First-principles data

InSbV₂O₈ in No. 3 / AK13 (remark: doubtful) / hole conductivity effective mass (directional harmonic mean) 2.058 m₀
Na₃YP₂O₈ in No. 12 / SevenNet-0+D3(BJ) (machine-learned potential) / formation energy -2.7 eV per atom